Calculated properties

According to r2SCAN meta-GGA, the 155Gd Mössbauer resonance in GdCo9Si2 (gadolinium cobalt silicide) (space group I41/amd) has an isomer shift against a source in SmPd3 (Gd) of 0.32 mm/s, a quadrupole coupling (Gd) of 1.65 mm/s, a field gradient Vzz (Gd) of 3.75 ×10²¹ V/m² and a field gradient's asymmetry (Gd) of 0.00.
At the r2SCAN meta-GGA level, the 155Gd Mössbauer resonance in gadolinium dihydride (space group Fm-3m) shows an isomer shift against a source in SmPd3 (Gd) of 0.52 mm/s, a quadrupole coupling (Gd) of 0.12 mm/s, a field gradient Vzz (Gd) of 0.28 ×10²¹ V/m² and a field gradient's asymmetry (Gd) of 0.00.
According to r2SCAN meta-GGA, the 155Gd Mössbauer spectrum of GdOs2GeSi (space group I4mm) has an isomer shift against a source in SmPd3 (Gd) of 0.51 mm/s, a quadrupole coupling (Gd) of -8.79 mm/s, a field gradient Vzz (Gd) of -20.0 ×10²¹ V/m² and a field gradient's asymmetry (Gd) of 0.00.
According to r2SCAN meta-GGA, the 155Gd Mössbauer resonance in AgGdMg3Pd2Y2 (space group Amm2) has an isomer shift against a source in SmPd3 (Gd) of 0.22 mm/s, a quadrupole coupling (Gd) of 2.07 mm/s, a field gradient Vzz (Gd) of 4.70 ×10²¹ V/m² and a field gradient's asymmetry (Gd) of 0.49.
At the r2SCAN+rVV10 level, the 155Gd Mössbauer spectrum of RbGdHgS3 (space group Cmcm) shows an isomer shift against a source in SmPd3 (Gd) of 0.54 mm/s, a quadrupole coupling (Gd) of 3.34 mm/s, a field gradient Vzz (Gd) of 7.58 ×10²¹ V/m² and a field gradient's asymmetry (Gd) of 0.45.
According to r2SCAN meta-GGA, the 155Gd Mössbauer resonance in ClGdO4W (space group C2/m) has an isomer shift against a source in SmPd3 (Gd) of 0.59 mm/s, a quadrupole coupling (Gd) of 3.30 mm/s, a field gradient Vzz (Gd) of 7.50 ×10²¹ V/m² and a field gradient's asymmetry (Gd) of 0.17.
At the r2SCAN meta-GGA level, the 155Gd Mössbauer resonance in Gd2O5Se2Zr2 (space group I4/mmm) shows an isomer shift against a source in SmPd3 (Gd) of 0.62 mm/s, a quadrupole coupling (Gd) of 2.57 mm/s, a field gradient Vzz (Gd) of 5.83 ×10²¹ V/m² and a field gradient's asymmetry (Gd) of 0.00.
At the r2SCAN meta-GGA level, the 155Gd Mössbauer spectrum of GdSi2 (space group P6/mmm) shows an isomer shift against a source in SmPd3 (Gd) of 0.67 mm/s, a quadrupole coupling (Gd) of -1.48 mm/s, a field gradient Vzz (Gd) of -3.35 ×10²¹ V/m² and a field gradient's asymmetry (Gd) of 0.00.
At the r2SCAN+rVV10 level, the 155Gd Mössbauer resonance in At2ClGd (space group C2/m) shows an isomer shift against a source in SmPd3 (Gd) of 0.53 mm/s, a quadrupole coupling (Gd) of -1.85 mm/s, a field gradient Vzz (Gd) of -4.21 ×10²¹ V/m² and a field gradient's asymmetry (Gd) of 0.88.
At the r2SCAN meta-GGA level, the 155Gd Mössbauer resonance in LiGdCu2P2 (lithium gadolinium copper phosphide) (space group P-3m1) shows an isomer shift against a source in SmPd3 (Gd) of 0.61 mm/s, a quadrupole coupling (Gd) of 0.17 mm/s, a field gradient Vzz (Gd) of 0.39 ×10²¹ V/m² and a field gradient's asymmetry (Gd) of 0.00.
According to r2SCAN+rVV10, the 155Gd Mössbauer resonance in AsCl2Gd2 (space group P-3m1) has an isomer shift against a source in SmPd3 (Gd) of 0.62 mm/s, a quadrupole coupling (Gd) of 0.96 mm/s, a field gradient Vzz (Gd) of 2.19 ×10²¹ V/m² and a field gradient's asymmetry (Gd) of 0.00.
At the r2SCAN meta-GGA level, the 155Gd Mössbauer resonance in GdCuS2 (gadolinium copper sulfide) (space group P21/c) shows an isomer shift against a source in SmPd3 (Gd) of 0.59 mm/s, a quadrupole coupling (Gd) of -4.44 mm/s, a field gradient Vzz (Gd) of -10.1 ×10²¹ V/m² and a field gradient's asymmetry (Gd) of 0.36.
At the r2SCAN meta-GGA level, the 155Gd Mössbauer resonance in Na-Li-Gd-Bi compound NaLi2GdBi2 (space group P-3m1) shows an isomer shift against a source in SmPd3 (Gd) of 0.58 mm/s, a quadrupole coupling (Gd) of -0.59 mm/s, a field gradient Vzz (Gd) of -1.34 ×10²¹ V/m² and a field gradient's asymmetry (Gd) of 0.07.
According to r2SCAN meta-GGA, the 155Gd Mössbauer resonance in Gd2UN4 (gadolinium uranium nitride) (space group Pbam) has an isomer shift against a source in SmPd3 (Gd) of 0.49 mm/s, a quadrupole coupling (Gd) of -5.14 mm/s, a field gradient Vzz (Gd) of -11.7 ×10²¹ V/m² and a field gradient's asymmetry (Gd) of 0.05.
According to r2SCAN+rVV10, the 155Gd Mössbauer resonance in SrGdAuTe3 (strontium gadolinium gold telluride) (space group Cmcm) has an isomer shift against a source in SmPd3 (Gd) of 0.60 mm/s, a quadrupole coupling (Gd) of -1.92 mm/s, a field gradient Vzz (Gd) of -4.35 ×10²¹ V/m² and a field gradient's asymmetry (Gd) of 0.93.
At the r2SCAN meta-GGA level, the 155Gd Mössbauer resonance in GdCrVO6 (gadolinium chromium vanadium oxide) (space group Cc) shows an isomer shift against a source in SmPd3 (Gd) of 0.53 mm/s, a quadrupole coupling (Gd) of 3.49 mm/s, a field gradient Vzz (Gd) of 7.92 ×10²¹ V/m² and a field gradient's asymmetry (Gd) of 0.97.
According to r2SCAN meta-GGA, the 155Gd Mössbauer resonance in NaGdPd2F8 (sodium gadolinium palladium fluoride) (space group I422) has an isomer shift against a source in SmPd3 (Gd) of 0.63 mm/s, a quadrupole coupling (Gd) of 5.50 mm/s, a field gradient Vzz (Gd) of 12.5 ×10²¹ V/m² and a field gradient's asymmetry (Gd) of 0.00.
At the r2SCAN meta-GGA level, the 155Gd Mössbauer resonance in GdK2O8RbV2 (space group P-3m1) shows an isomer shift against a source in SmPd3 (Gd) of 0.49 mm/s, a quadrupole coupling (Gd) of -2.09 mm/s, a field gradient Vzz (Gd) of -4.74 ×10²¹ V/m² and a field gradient's asymmetry (Gd) of 0.00.
At the r2SCAN+rVV10 level, the 155Gd Mössbauer resonance in RbGdCuS3 (rubidium gadolinium copper sulfide) (space group Cmcm) shows an isomer shift against a source in SmPd3 (Gd) of 0.48 mm/s, a quadrupole coupling (Gd) of 3.11 mm/s, a field gradient Vzz (Gd) of 7.07 ×10²¹ V/m² and a field gradient's asymmetry (Gd) of 0.11.
According to r2SCAN meta-GGA, the 155Gd Mössbauer spectrum of GdAl22O34 (space group P-1) has an isomer shift against a source in SmPd3 (Gd) of 0.61 mm/s, a quadrupole coupling (Gd) of -11.05 mm/s, a field gradient Vzz (Gd) of -25.1 ×10²¹ V/m² and a field gradient's asymmetry (Gd) of 0.23.
At the r2SCAN meta-GGA level, the 155Gd Mössbauer resonance in Gd-Zn-Sn compound GdZnSn2 (space group P4/nmm) shows an isomer shift against a source in SmPd3 (Gd) of 0.61 mm/s, a quadrupole coupling (Gd) of 0.75 mm/s, a field gradient Vzz (Gd) of 1.71 ×10²¹ V/m² and a field gradient's asymmetry (Gd) of 0.01.
At the r2SCAN meta-GGA level, the 155Gd Mössbauer resonance in Gd-Ni-Sn compound GdNiSn (space group Pnma) shows an isomer shift against a source in SmPd3 (Gd) of 0.43 mm/s.
According to r2SCAN meta-GGA, the 155Gd Mössbauer resonance in Gd-Ru-Ga compound GdRuGa3 (space group Pm-3m) has an isomer shift against a source in SmPd3 (Gd) of 0.54 mm/s, a quadrupole coupling (Gd) of 7.53 mm/s, a field gradient Vzz (Gd) of 17.1 ×10²¹ V/m² and a field gradient's asymmetry (Gd) of 0.00.